Simulation summary

Calculations on a neutral Ir vacancy in Ta2NbIr in Fm-3m (32-atom cell, from the pure elements) with rev-vdW-DF2 (remark: doubtful: it includes the strain energy of another functional's geometry) yield a formation enthalpy of 4.67 eV.

With GGA-PBE, we obtain for a neutral Te vacancy (site 2 of 3) in Zn2SeTe in P3m1 (36-atom cell, from the pure elements) a formation enthalpy of 2.77 eV.

With WC, we obtain for a neutral Si vacancy (site 3 of 5) in SnSi5C6 in P3m1 (48-atom cell, from the pure elements) (remark: doubtful: it includes the strain energy of another functional's geometry) a formation enthalpy of 6.88 eV.

Calculations on neutral interstitial H in rutile iridium dioxide (under +0.75% of biaxial strain in the (001) plane, 24-atom cell, O-rich) with SevenNet-l3i5 (machine-learned potential) yield a formation enthalpy of -0.08 eV.

With PET-OMAD-S (machine-learned potential), we obtain for neutral interstitial C in Ni2CuInSb in P3m1 (30-atom cell, from the pure elements) a formation enthalpy of 2.96 eV.

With GGA-PBEsol, we obtain for a neutral Si vacancy (site 2 of 2) in TaTi3Si4 in Pmmm (32-atom cell, from the pure elements) (remark: doubtful: it includes the strain energy of another functional's geometry) a formation enthalpy of 2.53 eV.

Calculations on neutral Se on the S site in W2SSe3 in P3m1 (24-atom cell, from the pure elements) with LAK (remark: doubtful: it includes the strain energy of another functional's geometry) yield a formation enthalpy of 0.68 eV.

Calculations on a neutral Hf vacancy in HfTiN2 in P4/mmm (32-atom cell, from the pure elements) with PET-MAD-S 1.6 (machine-learned potential) yield a formation enthalpy of 2.85 eV.

Calculations on the neutral F self-interstitial in K2PtF6 (potassium hexafluoroplatinate(IV)) in P-3 (27-atom cell, from the pure elements) with GGA-PBE (remark: doubtful: it includes the strain energy of another functional's geometry) yield a formation enthalpy of 1.04 eV.

With GGA-PBEsol, we obtain for a neutral O vacancy (site 2 of 4) in CdZn5O6 in R3 (24-atom cell, from the pure elements) a formation enthalpy of 3.25 eV.

Calculations on a neutral Li interstitial in Sc3AlN4 in Pm-3m (32-atom cell, from the pure elements) with optB88-vdW (remark: doubtful: it includes the strain energy of another functional's geometry) yield a formation enthalpy of 2.56 eV.

Calculations on a neutral In vacancy in Ag6InSn in P4/mmm (32-atom cell, from the pure elements) with PET-MAD-S 1.6 (machine-learned potential) yield a formation enthalpy of 1.13 eV.

With DFT-LDA, we obtain for neutral Cr on the Nb site in cubic Laves phase NbCr2 (24-atom cell, Nb-rich) (remark: doubtful: it includes the strain energy of another functional's geometry) a formation enthalpy of 1.64 eV.

Calculations on a neutral Al vacancy (site 1 of 2) in LaAlO3 (lanthanum aluminum oxide) in Cmcm (30-atom cell, from the pure elements) with PET-OMat-S (machine-learned potential) yield a formation enthalpy of 11.65 eV.

Calculations on neutral S on the Se site (site 2 of 3) in Se5S in C2 (36-atom cell, Se-rich) with PBE+D3(BJ) yield a formation enthalpy of 0.01 eV.

With MACE-MPA-0 (machine-learned potential), we obtain for a neutral O vacancy (site 6 of 6) in Ga3AlO6 in Cm (30-atom cell, from the pure elements) a formation enthalpy of 5.79 eV.